Computed values

HSE06 on r2SCAN geometries predicts that a Ga atom (bonded to 4 O; 3.37 Å from the defect) at an O vacancy holding one H (charge +1; as H on metal; the missing O was bonded to 1 In, 2 Ga and 1 Zn; nearest metals Zn at 2.0 Å, Ga at 2.2 Å, In at 2.3 Å, Zn at 3.3 Å and Ga at 3.4 Å) in a-InGaZnO$_{4}$ (remark: such values missed their lab check; a learned potential made the glass; includes a lasting rearrangement of the glass) has a gallium-71 quadrupolar coupling C_Q of 23.0 MHz.